DFT results

SrGaSn (space group P6$_{3}$mc) by HSE06 hybrid DFT -> net spin moment 0.00 μB/atom
MoAlB4 (space group P6/mmm) by r2SCAN meta-GGA -> density ρ 5.36 g cm⁻³, decomposition energy ΔE$_{d}$ (compound minus competing phases) 85 meV/atom, cohesive energy (E$_{coh}$) 5.84 eV per atom, DOS at the Fermi level 0.38 per eV per atom
LiCaFeAs$_{2}$ (space group P2/m) by r2SCAN meta-GGA -> maximum eigenvalue of the hole effective-mass tensor 5.86 mₑ, splitting between the top two valence bands at the VBM 0.22 eV, minimum energy separation to the next conduction band for states near the CBM 0.08 eV, minimum splitting between the top two valence bands near the VBM 0.14 eV, energy of the lowest opposite-spin conduction state above the conduction band minimum 0.00 eV, energy separation between the VBM and the opposite-spin valence band edge 0.00 eV
cadmium hydroxide (space group Cmc2$_{1}$) by r²SCAN+D4 -> ΔE$_{f}$ -1.16 eV per atom; vs lab value: Cd(OH)2 (phase not stated): formation enthalpy -133.3 kcal/mol (298 K, crystalline state marked uncertain)
KTa$_{3}$S$_{6}$ (space group P$\bar{6}$2m) by r²SCAN, from the optical spectrum -> plasma frequency ω$_{p}$ of the free electrons 2.54 eV
Tl$_{2}$CaF$_{4}$ (space group I4/mmm) by r2SCAN meta-GGA -> ΔE$_{f}$ -2.88 eV per atom
K$_{2}$LiYF$_{6}$ (space group Fm$\bar{3}$m) by HSE06, of the electrons alone, at long wavelengths -> double refraction 0.000, RI 1.410
RhTeBr (space group C2/m) by r²SCAN+rVV10 -> maximum eigenvalue of the hole effective-mass tensor 2.59 mₑ, splitting between the top two valence bands at the VBM 0.53 eV, minimum energy separation to the next conduction band for states near the CBM 0.41 eV, minimum splitting between the top two valence bands near the VBM 0.34 eV